Q: What does DFT-PBEsol give for AgRh [P4/mmm] (remark: doubtful: the cell and its end members may not have kept one structure)?
A: The energy of mixing from Rh and Ag in the Fm-3m structure is 356.8 meV/atom.